compound; space group; case; functional; remark; result; measured
TaMo3Pt2Co2; Fmm2; -; DFT-PBEsol; -; average DOS within approximately ±0.2 eV of the Fermi level 0.693 states/eV per atom; -
DyHO2; P2_1/m; -; N12; -; "average DOS within approximately ±0.2 eV of the Fermi level 1.622 states/eV per atom; electron spin polarization in an energy window around EF -100 %; maximum local spin moment 4.774 Bohr magnetons"; ordered moment 9.4 μB (monoclinic, for Dy, 4.2 K)
ScMn2Zn4; I4/mmm; -; r2SCAN+rVV10; not the ground state; "average DOS within approximately ±0.2 eV of the Fermi level 0.506 states/eV per atom; electron spin polarization in an energy window around EF -37.96 %; maximum local spin moment 3.806 Bohr magnetons"; -
FeSi (iron monosilicide); P2_1/c; -; vdW-DF2; -; "average DOS within approximately ±0.2 eV of the Fermi level 0.902 states/eV per atom; electron spin polarization in an energy window around EF -37.36 %; maximum local spin moment 0.906 Bohr magnetons"; -
PtCu3Al6; P3m1; -; WC; -; average DOS within approximately ±0.2 eV of the Fermi level 0.286 states/eV per atom; -
TaPb2; P6222; -; BLYP; -; average DOS within approximately ±0.2 eV of the Fermi level 0.511 states/eV per atom; -
TaNb4Ru5; P2/m; +2.4% uniaxial strain along [001]; DFT-r2SCAN; -; "average DOS within approximately ±0.2 eV of the Fermi level 0.614 states/eV per atom; tension-positive uniaxial stress 5.566 GPa"; -
Sc4Ge2N; I4/mmm; -; DFT-HSE06; -; average DOS within approximately ±0.2 eV of the Fermi level 0.629 states/eV per atom; -
Ti5Te4; I4/m; -; DFT (LDA); -; average DOS within approximately ±0.2 eV of the Fermi level 0.708 states/eV per atom; -
HgCu2SbS4; I-42m; -; DFT (LDA); -; average DOS within approximately ±0.2 eV of the Fermi level 0.409 states/eV per atom; -
RhGa2; Fm-3m; on the lattice of RhSn2; WC; -; "average DOS within approximately ±0.2 eV of the Fermi level 0.679 states/eV per atom; average electron speed at the Fermi level 6.205 10⁵ m/s"; -
Ti2ZrSe5Te; P3m1; +3% biaxial strain in the (0001) plane, other dimensions held; rev-vdW-DF2; doubtful: the average over energy may be far from the value at the Fermi level itself, and can even change the other way; average DOS within approximately ±0.2 eV of the Fermi level 0.292 states/eV per atom; -